Computed values

| Compound | Symmetry | Theory | Remark | Result | measured |
|---|---|---|---|---|---|
| CrTi2V3P6O24 | P1, no. 1 | r2SCAN+U | - | electron density of states mass 15 m_e; effective density of conduction states at 300 K 1.4e+21 per cm³; distance to the next conduction band of its spin 0.04 eV; distance to the conduction bottom of the other spin 0.08 eV; hole mass 44 m_e; hole density of states mass 12 m_e | - |
| Ga4Pd2RhY | R-3m, no. 166 | r²SCAN | - | mean Bader charge (Y) 1.69 e; mean Bader charge (Rh) -0.73 e; mean Bader charge (Pd) -0.81 e; mean Bader charge (Ga) 0.17 e | - |
| IrRuBaB2 | I-4m2, no. 119 | r²SCAN | - | bulk modulus 97 GPa | - |
| O | Fmmm, no. 69 | r2SCAN+rVV10 shifted to the HSE06 gap | - | refractive index at long wavelengths 1.55; electronic permittivity 2.39; refractive index at 589 nm 1.58; birefringence at long wavelengths 0.255; birefringence at 589 nm 0.245; Abbe number 21 | O2 (solid): refractive index 1.25 (4 K) |
| HgCs2F4 | I4/mmm, no. 139 | r²SCAN | - | bulk over shear modulus 3.07; longitudinal sound speed 2.91 km/s; transverse sound speed 1.39 km/s; mean sound speed 1.56 km/s; Debye temperature 165 K; minimum lattice thermal conductivity 0.40 W/(m K) | - |
| GaMnCa2O5 | Pnma, no. 62 | r2SCAN+U | - | shear modulus 55.3 GPa; Young's modulus 146 GPa; Poisson ratio 0.32; density 4.28 g/cm³; hydrostatic bulk modulus 137 GPa; universal anisotropy index 0.70 | - |
| Pt6ScY | P4/mmm, no. 123 | r²SCAN | - | plasma frequency 4.49 eV; rms Fermi velocity 4.06 ×10⁵ m/s; resistivity times mean free path 11.2 ×10⁻¹⁶ Ω m²; lowest plasma frequency 4.05 eV; highest plasma frequency 4.69 eV; resistivity times mean free path along best axis 10.5 ×10⁻¹⁶ Ω m² | - |
| MgMn2P2O8 | P-1, no. 2 | r2SCAN+U | - | quadrupole coupling size (Mn) 46.9 MHz; highest NQR line (Mn) 13.7 MHz; field gradient Vzz (P) -1.09 ×10²¹ V/m²; field gradient's asymmetry (P) 0.82 | - |
| Cu3MnP4O16 | Pm, no. 6 | r2SCAN+U | - | magnetisation 0.16 T | - |
| Ru2DySi2 | I4/mmm, no. 139 | r²SCAN | metallic, and in good metals electrons carry most of the heat | electronic thermal conductivity by Wiedemann Franz at 300 K 48 W/(m K); bulk over shear modulus 1.87; longitudinal sound speed 5.74 km/s; transverse sound speed 3.21 km/s; mean sound speed 3.57 km/s; Debye temperature 418 K; minimum lattice thermal conductivity 1.0 W/(m K) | - |
| Ag2Ca3 | P4/mbm, no. 127 | r²SCAN | - | interband ε2 (0.5 eV) 77; interband ε2 (0.75 eV) 52; interband ε2 (1 eV) 34; interband ε2 (1.25 eV) 21; interband ε2 (1.5 eV) 13; interband ε2 (2 eV) 5.9 | - |
| Fe5SnP6O24 | R3, no. 146 | r2SCAN+U shifted to the HSE06 gap | - | refractive index at 589 nm (across c) 1.91; refractive index at 589 nm (along c) 1.96 | - |
| CeAsO3 | P21/c | r2SCAN+U | - | electrons per atom (filled shells, As 4p) 1.8; band centre from the valence band top (filled shells, As 4p) -5.41 eV; electrons per atom (filled shells, O 2p) 4.9; band centre from the valence band top (filled shells, O 2p) -4.37 eV | - |
| CuPtLa2Ge4 | Amm2, no. 38 | r²SCAN | metallic, and in good metals electrons carry most of the heat | bulk over shear modulus 1.98; longitudinal sound speed 4.41 km/s; transverse sound speed 2.42 km/s; mean sound speed 2.70 km/s; Debye temperature 293 K; minimum lattice thermal conductivity 0.68 W/(m K) | - |
| Be5Rh3 | Cmmm, no. 65 | r²SCAN | - | colour CIELAB (L*) 78; colour CIELAB (a*) 2; colour CIELAB (b*) 2; colour CIELAB (C*) 3 | - |
| C14H14CdN2O5 | P-1 | r2SCAN+rVV10 | - | energy above hull 149 meV/atom; cohesive energy 4.97 eV/atom; density 1.98 g/cm³ | - |
| In6LaCa5 | Cmmm, no. 65 | r²SCAN | - | bulk modulus 40 GPa | - |
| RbMnRuCl6 | P312 | r2SCAN+U+rVV10 | - | nearest neighbours (Ru–Cl) 2.37 Å; nearest neighbours (Mn–Cl) 2.53 Å; nearest neighbours (Rb–Cl) 3.23 Å | - |
| K2FeIO6 | Fm-3m | r²SCAN | - | Neel temperature 91 K; mean field temperature 196 K; Curie Weiss temperature -458 K; magnon bandwidth 37 meV; fastest magnon speed 22 km/s; slowest magnon speed 7.1 km/s | - |
| Fe2P2O7·2H2O | P21/c, no. 14 | r2SCAN+U | - | bulk over shear modulus 1.98; longitudinal sound speed 5.81 km/s; transverse sound speed 3.19 km/s; mean sound speed 3.56 km/s; Debye temperature 494 K; minimum lattice thermal conductivity 1.5 W/(m K) | - |
| Rb2AcPuTe4 | P2/m | r2SCAN+rVV10 | - | mean electron mass 37.00 electron masses | - |
| InPdHf | P-62m, no. 189 | r²SCAN | - | resistivity times mean free path along worst axis 219 ×10⁻¹⁶ Ω m² | - |
| RbTiO(AsO4) | Pna21 | HSE | - | theoretical least direct gap 4.84 eV; theoretical band gap with spin-orbit coupling 4.84 eV | - |
| Y4SiTe3 | Cmmm, no. 65 | r2SCAN+rVV10 | - | states at the Fermi level per eV per atom of its element (Y 4d) 0.65; states at the Fermi level per eV per atom of its element (Si 3p) 0.090; states at the Fermi level per eV per atom of its element (Te 5s) 0.004; states at the Fermi level per eV per atom of its element (Te 5p) 0.077 | - |